GGA-PBEsol run on rutile TiO2, aluminum on the titanium site (Al_{Ti}), biaxial ε_∥ = +1.2% on (001), doping level 1/8 finished: a-axis lattice constant = 4.649 Å, c = 2.906 Å, average nearest-neighbor distance at the 6-coordinate dopant site = 1.939 Å, relative change in mean atomic volume = -0.518 %
GGA-PBE run on MgZn2O3 (space group Cmc21), Ga substituting for Zn (site 2 of 2), 1 in 8 finished: a-axis lattice constant = 3.305 Å, unit-cell edge length b = 17.06 Å, c = 5.282 Å, average nearest-neighbor distance at the 4-coordinate dopant site = 1.919 Å, relative change in mean atomic volume = 1.114 %
GGA-PBEsol run on antiperovskite SnSr3O, bismuth on the tin site (Bi_{Sn}), sublattice concentration 1/7 finished: a-axis lattice constant = 5.093 Å, average nearest-neighbor distance at the 12-coordinate dopant site = 3.639 Å, relative change in mean atomic volume = 0.068 %
GGA-PBEsol run on CaF2-type NiSi2, copper on the nickel site (Cu_{Ni}), 25% Cu-doped finished: a-axis lattice constant = 5.450 Å, average nearest-neighbor distance at the 8-coordinate dopant site = 2.391 Å, relative change in mean atomic volume = 3.284 %